compound, functional, remark, result
elementary step CH2N* + * → CH2* + N* on Ru(10-11), harmonic transition-state theory on r²SCAN+rVV10//rev-vdW-DF2, the same calculation in rev-vdW-DF2 missed its lab check on barriers, "log10 kf(200 °C) in s⁻¹ 1.6; log10 kf(300 °C) in s⁻¹ 3.7; log10 kf(400 °C) in s⁻¹ 5.1; log10 of the reverse rate coefficient in s⁻¹ per surface site at 300 °C, for unit coverages of the reacting species -3.3"
step in which adsorbed CH3CCH2 and adsorbed O react to give adsorbed CH3CCH and adsorbed OH on Mo(110), harmonic transition-state theory on rev-vdW-DF2, "this method missed its lab check on barriers; a lower path, on which other bonds change too, may exist", "log₁₀(k1/s⁻¹), forward step, per site with θ = 1 for each adsorbed reactant, T = 200 °C 0.9; log₁₀(k1/s⁻¹), forward step, per site with θ = 1 for each adsorbed reactant, T = 300 °C 3.1; log₁₀(k1/s⁻¹), forward step, per site with θ = 1 for each adsorbed reactant, T = 400 °C 4.7; log10 of the reverse rate coefficient in s⁻¹ per surface site at 300 °C, for unit coverages of the reacting species 2.8"